Computed values

compound, system, method, remark, result
the aqueous equilibrium [VO(O2)(OH)2]⁻ + H2O2 ⇌ [VO(O2)2(H2O)]⁻ + H2O, "ligand, in any protonation state: peroxide", ωB97M-V/SMD//B3LYP-D4 with no outer waters, "not checked against measurements, and ωB97M-V/SMD's mean absolute error on binding constants is 8.1 log units", log10 equilibrium constant (25 °C) 4.9; Δ_rG° at 25 °C -27.8 kJ/mol
reaction of [HfF₃(OH)(H₂O)₂] with HF in water to give [HfF₄(H₂O)₂] and H₂O, -, LC-ωPBE-D3(BJ)/SMD//B3LYP-D4 with no outer waters, "not checked against measurements, and ωB97M-V/SMD's mean absolute error on binding constants is 8.1 log units", log10 equilibrium constant (25 °C) 10.8
the aqueous equilibrium [Hf(OH)4(H2O)2] + CH2O2 ⇌ [Hf(CHO2)(OH)3(H2O)2] + H2O, "ligand, in any protonation state: formate", PBE0-D3(BJ)/SMD//B3LYP-D4 with no outer waters, "not checked against measurements, and ωB97M-V/SMD's mean absolute error on binding constants is 8.1 log units", log10 equilibrium constant (25 °C) 6.8
"formation of [HfCl₃(OH)₃]²⁻ from [HfCl₂(OH)₄]²⁻, Cl⁻ and H⁺ in aqueous solution with release of H₂O", -, ωB97M-V/SMD//B3LYP-D4 with no outer waters and a literature proton hydration energy, "not checked against measurements, and ωB97M-V/SMD's mean absolute error on binding constants is 8.1 log units", log10 equilibrium constant (25 °C) 9.4; Δ_rG° at 25 °C -53.8 kJ/mol
reaction of [SiF₃(OH)₃]²⁻ with HF in water to give [SiF₄(OH)₂]²⁻ and H₂O, -, PBE0-D3(BJ)/SMD//B3LYP-D4 with 12 explicit outer waters, "not checked against measurements, and ωB97M-V/SMD's mean absolute error on binding constants is 1.8 log units", log10 equilibrium constant (25 °C) 6.4
the aqueous equilibrium [MoOF(OH)3]⁻ + HF ⇌ [MoOF2(OH)2]⁻ + H2O, -, PBE0-D3(BJ)/SMD//B3LYP-D4 with 12 explicit outer waters, "not checked against measurements, and ωB97M-V/SMD's mean absolute error on binding constants is 1.8 log units", log10 equilibrium constant (25 °C) 4.3
reaction of [WO₂(H₃SiO₄)(OH)(H₂O)₂] with H₄SiO₄ in water to give [WO₂(H₃SiO₄)₂(H₂O)₂] and H₂O, "ligand, in any protonation state: silicate", PBE0-D3(BJ)/SMD//B3LYP-D4 with 12 explicit outer waters, "not checked against measurements, and ωB97M-V/SMD's mean absolute error on binding constants is 1.8 log units", log10 equilibrium constant (25 °C) -0.1
reaction of [B(OH)₃] with H₄SiO₄ in water to give [B(H₃SiO₄)(OH)₂] and H₂O, "ligand, in any protonation state: silicate", ωB97M-V/SMD//B3LYP-D4 with 12 explicit outer waters, "not checked against measurements, and ωB97M-V/SMD's mean absolute error on binding constants is 1.8 log units", log10 equilibrium constant (25 °C) 0.3; Δ_rG° at 25 °C -1.9 kJ/mol
reaction [ReO₃(OH)(H₂O)] + H₄SiO₄ ⇌ [ReO₃(H₃SiO₄)(H₂O)₂] in aqueous solution, "ligand, in any protonation state: silicate", PBE0-D3(BJ)/SMD//B3LYP-D4 with 12 explicit outer waters, "not checked against measurements, and ωB97M-V/SMD's mean absolute error on binding constants is 1.8 log units; a species may have a lower form", log10 equilibrium constant (25 °C) -2.5
ligand exchange [Zr(OH)₄(H₂O)₂] + C₂H₅NO₂ → [Zr(C₂H₄NO₂)(OH)₃(H₂O)] + 2 H₂O in water, "ligand, in any protonation state: glycinate", PBE0-D3(BJ)/SMD//B3LYP-D4 with 12 explicit outer waters, "not checked against measurements, and ωB97M-V/SMD's mean absolute error on binding constants is 1.8 log units", log10 equilibrium constant (25 °C) 1.9
reaction of [MoO₄]²⁻ with H₂O₂ in water to give [MoO₃(O₂)]²⁻ and H₂O, "ligand, in any protonation state: peroxide", PBE0-D3(BJ)/SMD//B3LYP-D4 with no outer waters, "not checked against measurements, and ωB97M-V/SMD's mean absolute error on binding constants is 8.1 log units", log10 equilibrium constant (25 °C) 2.0
H⁺-consuming reaction of aqueous [SbCl(OH)₅]⁻ with Cl⁻ yielding [SbCl₂(OH)₄]⁻ + H₂O, -, LC-ωPBE-D3(BJ)/SMD//B3LYP-D4 with no outer waters and a literature proton hydration energy, "not checked against measurements, and ωB97M-V/SMD's mean absolute error on binding constants is 8.1 log units", log10 equilibrium constant (25 °C) 7.8